DFT results

With r2SCAN, we obtain for CrAu₇Bi (space group #160) a volumetric mass density of 16.08 g/cm³, a signed distance to the hull of all other phases (positive above) of 38 meV atom⁻¹, a cohesive energy (E_coh) of 3.31 eV atom⁻¹ and a DOS at EF of 0.28 per eV per atom.
With r2SCAN, we obtain for CaFeIn3O4 (space group C2/m) a volumetric mass density of 6.49 g/cm³, a signed distance to the hull of all other phases (positive above) of 82 meV atom⁻¹, a cohesive energy (E_coh) of 4.49 eV atom⁻¹ and a DOS at EF of 0.14 per eV per atom.
With r2SCAN, we obtain for Sc5Nb3Fe6Be9Al (space group R3m) a volumetric mass density of 4.92 g/cm³, a signed distance to the hull of all other phases (positive above) of 136 meV atom⁻¹, a cohesive energy (E_coh) of 4.49 eV atom⁻¹ and a DOS at EF of 0.54 per eV per atom.
Calculations on Li4MgTiGa2 (space group P-4m2) with PBEsol yield a volumetric mass density of 3.13 g/cm³, a signed distance to the hull of all other phases (positive above) of 90 meV atom⁻¹ and a DOS at EF of 0.29 per eV per atom.
Calculations on Y₃(C₆N₉)(CN₂)₃ (space group #12) with r²SCAN+rVV10 yield a volumetric mass density of 2.38 g/cm³, a signed distance to the hull of all other phases (positive above) of 159 meV atom⁻¹ and a cohesive energy (E_coh) of 6.17 eV atom⁻¹.
Calculations on V₃W₅Cu₂ (space group #99) with r2SCAN yield a volumetric mass density of 13.89 g/cm³, a signed distance to the hull of all other phases (positive above) of 63 meV atom⁻¹, a cohesive energy (E_coh) of 6.18 eV atom⁻¹ and a DOS at EF of 0.33 per eV per atom.
With r2SCAN, we obtain for Sr₂WO₅ (space group #14) a volumetric mass density of 6.61 g/cm³ and a cohesive energy (E_coh) of 6.18 eV atom⁻¹.
With r²SCAN+U, we obtain for KFe2Ge3O8(OH)3 (space group P63/m) a volumetric mass density of 4.67 g/cm³ and a signed distance to the hull of all other phases (positive above) of 45 meV atom⁻¹.